Crystal & Case & Method & Remark & Result \\
\hline
reaction Mo((CH3)3CN)2(N(CH3)2)2* → Mo(CH3C(CH2)(CH3)N)((CH3)3CN)(N(CH3)2)2* + H* on Mo(321) precovered with 1.8 (CH3)3CN per nm² & 1.67 nm² cell & harmonic transition-state theory on r2SCAN+rVV10//rev-vdW-DF2 & the same calculation in rev-vdW-DF2 missed its lab check on clean surfaces' barriers; it may split as it lands; may be too fast, as any rise to the separated fragments isn't counted & 200 °C forward rate constant, log10(k/s⁻¹) 10.8; 300 °C forward rate constant, log10(k/s⁻¹) 11.0; 400 °C forward rate constant, log10(k/s⁻¹) 11.2 \\
dissociation of adsorbed cyclo[CH(SiI2)CHCHCHCH] into adsorbed cyclo[CH(SiI)CHCHCHCH] and adsorbed I on the Mo/Si-terminated tetragonal MoSi2(110) slab & - & harmonic transition-state theory on rev-vdW-DF2 & this method missed its lab check on barriers; the saddle has no imaginary mode on a rigid slab & 200 °C forward rate constant, log10(k/s⁻¹) 7.2; 300 °C forward rate constant, log10(k/s⁻¹) 8.1; 400 °C forward rate constant, log10(k/s⁻¹) 8.7; base-10 logarithm of the per-site reverse rate constant in s⁻¹ at 300 °C and unit coverages 6.0 \\
decomposition of surface-bound N2O to surface-bound NO and N on Ru(0001) with 5.9 coadsorbed Cl atoms per nm² & 1.02 nm² cell & harmonic transition-state theory on RPBE//rev-vdW-DF2 & - & 200 °C forward rate constant, log10(k/s⁻¹) 8.0; 300 °C forward rate constant, log10(k/s⁻¹) 8.7; 400 °C forward rate constant, log10(k/s⁻¹) 9.2; base-10 logarithm of the per-site reverse rate constant in s⁻¹ at 300 °C and unit coverages -5.2; base-10 logarithm of the reaction probability per incident gas molecule at 300 °C, if not blocked by the layer -5.6 \\
CH3CH2CHC(ads) → CH3CHCHC(ads) + H(ads) on the Ir(100) surface & - & harmonic transition-state theory on optB88-vdW//rev-vdW-DF2 & the same calculation in rev-vdW-DF2 missed its lab check on barriers & 200 °C forward rate constant, log10(k/s⁻¹) 6.7; 300 °C forward rate constant, log10(k/s⁻¹) 7.7; 400 °C forward rate constant, log10(k/s⁻¹) 8.4; base-10 logarithm of the per-site reverse rate constant in s⁻¹ at 300 °C and unit coverages 4.4 \\
the reaction PtO(MeCp)* → PtO* + (MeCp)* on Pt(111) & - & harmonic transition-state theory on optB88-vdW//rev-vdW-DF2 & the same calculation in rev-vdW-DF2 missed its lab check on barriers; an adsorbate's ring lies on the surface, and has nearly left its metal; the barrier may be far too high, as the path may not begin at the reactant's lowest pose & 200 °C forward rate constant, log10(k/s⁻¹) 6.7; 300 °C forward rate constant, log10(k/s⁻¹) 7.9; 400 °C forward rate constant, log10(k/s⁻¹) 8.8 \\
cyclo[C(CH3)(NCH3)N(CH3)Si]* → SiC(CH3)(NCH3)2* on Co(0001) & - & harmonic transition-state theory on RPBE//rev-vdW-DF2 & an earlier saddle may be higher; only an estimate, as no saddle converged & 200 °C forward rate constant, log10(k/s⁻¹) 2.9; 300 °C forward rate constant, log10(k/s⁻¹) 4.7; 400 °C forward rate constant, log10(k/s⁻¹) 5.9; common logarithm of the rate constant of the back reaction in s⁻¹ at 300 °C 10.7 \\
elementary step CH3CH2CH2* → CH3CHCH2* + H* on the Al/Cu-terminated θ-CuAl2(101) surface & - & harmonic transition-state theory on optB88-vdW//rev-vdW-DF2 & the same calculation in rev-vdW-DF2 missed its lab check on barriers & 200 °C forward rate constant, log10(k/s⁻¹) 0.6; 300 °C forward rate constant, log10(k/s⁻¹) 2.7; 400 °C forward rate constant, log10(k/s⁻¹) 4.2; base-10 logarithm of the per-site reverse rate constant in s⁻¹ at 300 °C and unit coverages 8.0 \\
the reaction Hf(cyclo[CCHCHCHCH])CpCl* → Hf(cyclo[CCHCHCHCH])Cl* + (Cp)* on Hf/N-terminated HfN(100) & - & harmonic transition-state theory on rev-vdW-DF2 & this method missed its lab check on barriers & 200 °C forward rate constant, log10(k/s⁻¹) 1.0; 300 °C forward rate constant, log10(k/s⁻¹) 3.0; 400 °C forward rate constant, log10(k/s⁻¹) 4.5; base-10 logarithm of the per-site reverse rate constant in s⁻¹ at 300 °C and unit coverages 4.4 \\
loss of one Cl atom from adsorbed RhCl(CO)2 to the Rh(211) surface, leaving Rh(CO)2* and Cl*, at a chlorine precoverage of 5.6 atoms per nm² & 1.07 nm² cell & harmonic transition-state theory on optB88-vdW//rev-vdW-DF2 & the same calculation in rev-vdW-DF2 missed its lab check on clean surfaces' barriers; the layer rearranges into a higher form than its reference, and a lower one may exist; no saddle, and the path may rise further; may be too fast, as any rise to the separated fragments isn't counted & 200 °C forward rate constant, log10(k/s⁻¹) 9.6; 300 °C forward rate constant, log10(k/s⁻¹) 10.1; 400 °C forward rate constant, log10(k/s⁻¹) 10.5 \\
the reaction CH3C(O)CC(CH3)O* → CH3CCC(CH3)O* + O* on Al/Rh-terminated RhAl(110) precovered with 5.9 O per nm² & 1.01 nm² cell & harmonic transition-state theory on rev-vdW-DF2 & this method missed its lab check on clean surfaces' barriers; the surface itself rearranges & 200 °C forward rate constant, log10(k/s⁻¹) 6.3; 300 °C forward rate constant, log10(k/s⁻¹) 7.3; 400 °C forward rate constant, log10(k/s⁻¹) 8.1; base-10 logarithm of the per-site reverse rate constant in s⁻¹ at 300 °C and unit coverages 2.4 \\
decomposition of adsorbed Si3H8 to adsorbed SiH3SiH2SiH2 and adsorbed H on silicon-terminated tetragonal WSi2(112) with 9.6 extra silicon atoms preadsorbed per square nanometer & 1.24 nm² cell & harmonic transition-state theory on optB88-vdW//rev-vdW-DF2 & the same calculation in rev-vdW-DF2 missed its lab check on clean surfaces' barriers & 200 °C forward rate constant, log10(k/s⁻¹) 7.6; 300 °C forward rate constant, log10(k/s⁻¹) 8.3; 400 °C forward rate constant, log10(k/s⁻¹) 8.8; log10 of the reactive sticking coefficient at 300 °C -1.1 \\
the reaction CH3CH2CH2CH* → CH3CH2CH2C* + H* on Al/Cu-terminated η2-CuAl(001) (axes b < c < a) & - & harmonic transition-state theory on optB88-vdW//rev-vdW-DF2 & the same calculation in rev-vdW-DF2 missed its lab check on barriers & 200 °C forward rate constant, log10(k/s⁻¹) -3.9; 300 °C forward rate constant, log10(k/s⁻¹) -0.9; 400 °C forward rate constant, log10(k/s⁻¹) 1.2; base-10 logarithm of the per-site reverse rate constant in s⁻¹ at 300 °C and unit coverages 2.7 \\